MgIn2 [#8] by WC (remark: doubtful: it includes the strain energy of another functional's geometry) → formation enthalpy -0.06 eV/atom